Computed values

| crystal | symmetry | theory | lowest ω_opt(Γ) (< 0 if imaginary) [cm⁻¹] |
|---|---|---|---|
| Ga2CuNiPt4 | P4/mmm | PET-OMat-S (machine-learned potential) | -32.78 |